DFT results

When Mg_Zr in a-Ni50Zr50 (mean over sites) is calculated with PBEsol on r²SCAN geometries (remark: not checked against measurements; a learned potential made the glass; only 2 sites gave a value; sites were chosen for an easy hop of the host's atom), the defect-pair binding energy with a neighbouring V_Zr (positive: attractive, negative: repulsive) is 0.00 eV and the Em (hop into adjacent Zr vacancy) is 0.19 eV.
We ran PBEsol on r²SCAN geometries on Pd_Zr in a-ZrB2 (mean over sites) (remark: not checked against measurements; a learned potential made the glass; some hops differ from the host atom's; sites were chosen for an easy hop of the host's atom) and found that its defect-pair binding energy with a neighbouring V_Zr (positive: attractive, negative: repulsive) is 0.27 eV.